aqueous conversion of [ReO3(C2H4O2)(OH)] (distorted trigonal bipyramidal, singlet, ligand bound by 1 carboxyl O, protonated at carboxyl O) to [ReO3(C2H3O2)(H2O)] (octahedral, singlet, ligand bound by 2 carboxyl O), balanced by liquid water; ligand, in any protonation state: acetate by ωB97M-V/SMD//B3LYP-D4 with no outer waters (remark: not checked against measurements) -> standard Gibbs energy difference (products − reactants) at 25 °C 0.9 kJ mol⁻¹
aqueous conversion of [Fe(C3H4N2)2(OH)(H2O)3]²⁺ (octahedral, sextet, ligand bound by 2 ring N, protonated at ring N ×2) to [Fe(C3H4N2)2(OH)(H2O)2]²⁺ (trigonal bipyramidal, sextet, ligand bound by 2 ring N, protonated at ring N ×2), balanced by liquid water; ligand, in any protonation state: pyrazole by LC-ωPBE-D3(BJ)/SMD//B3LYP-D4 with no outer waters (remark: not checked against measurements) -> standard Gibbs energy difference (products − reactants) at 25 °C 17.5 kJ mol⁻¹
aqueous conversion of [Mn(CH2N5)(OH)(H2O)4] (distorted octahedral, sextet, ligand bound by 1 ring N) to [Mn(CH2N5)(OH)(H2O)2] (tetrahedral, sextet, ligand bound by 1 ring N), balanced by liquid water; ligand, in any protonation state: 5-aminotetrazolate by ωB97M-V/SMD//B3LYP-D4 with no outer waters (remark: not checked against measurements) -> standard Gibbs energy difference (products − reactants) at 25 °C 5.8 kJ mol⁻¹
aqueous conversion of [Au(C2H3O2)(OH)(H2O)2]⁺ (square planar, singlet, ligand bound by 1 carboxyl O) to [Au(C2H4O2)(OH)2(H2O)]⁺ (square planar, singlet, ligand bound by 1 carboxyl O, protonated at carboxyl O), balanced by liquid water; ligand, in any protonation state: acetate by LC-ωPBE-D3(BJ)/SMD//B3LYP-D4 with no outer waters (remark: not checked against measurements) -> standard Gibbs energy difference (products − reactants) at 25 °C -2.9 kJ mol⁻¹
aqueous conversion of [TiO(H3SiO4)2(OH)2]²⁻ (distorted square pyramidal, singlet, ligand bound by 2 O, protonated at O ×6) to [Ti(H3SiO4)2(OH)4]²⁻ (octahedral, singlet, ligand bound by 2 O, protonated at O ×6), balanced by liquid water; ligand, in any protonation state: silicate by LC-ωPBE-D3(BJ)/SMD//B3LYP-D4 with no outer waters (remark: not checked against measurements) -> standard Gibbs energy difference (products − reactants) at 25 °C 18.3 kJ mol⁻¹
the aqueous conversion of [VF5(H2O)]⁻ (octahedral, doublet) to [VF5]⁻ (trigonal bipyramidal, doublet), balanced by liquid water by LC-ωPBE-D3(BJ)/SMD//B3LYP-D4 with no outer waters (remark: not checked against measurements) -> standard Gibbs energy difference (products − reactants) at 25 °C 7.8 kJ mol⁻¹
the aqueous conversion of [Bi(CH3N5)(OH)2(H2O)3]⁺ (distorted octahedral, singlet, ligand bound by 1 ring N, protonated at ring N) to [Bi(CH3N5)(OH)2(H2O)]⁺ (seesaw, singlet, ligand bound by 1 ring N, protonated at ring N), balanced by liquid water; ligand, in any protonation state: 5-aminotetrazolate by LC-ωPBE-D3(BJ)/SMD//B3LYP-D4 with no outer waters (remark: not checked against measurements) -> standard Gibbs energy difference (products − reactants) at 25 °C -22.9 kJ mol⁻¹
aqueous conversion of [Pb(C4H3O6)(H2O)2]⁻ (square pyramidal, singlet, ligand bound by 1 alcohol O, 1 alcohol OH and 1 carboxyl O, protonated at coordinated alcohol O) to [Pb(C4H3O6)(H2O)]⁻ (seesaw, singlet, ligand bound by 1 alcohol O, 1 alcohol OH and 1 carboxyl O, protonated at coordinated alcohol O), balanced by liquid water; ligand, in any protonation state: L-tartrate by ωB97M-V/SMD//B3LYP-D4 with 12 explicit outer waters and a learned potential's vibrations (remark: not checked against measurements; unsure by about 10 kJ/mol) -> standard Gibbs energy difference (products − reactants) at 25 °C 3.0 kJ mol⁻¹